Formula	Functional	Remark	Result
a-HfO<sub>2</sub>–largely disordered Ni<sub>3</sub>Nb interface, interfacial oxygen 7 nm⁻²	r2SCAN	a learned potential made the glass	work function Φ of the detached electrode 4.926 eV
CdTe(100)/CuNbO<sub>3</sub>(110) stack	r²SCAN+rVV10	-	work of separation 0.60 J/m²; shortest film–substrate distance 2.28 Å; interfacial dipole -0.60 eV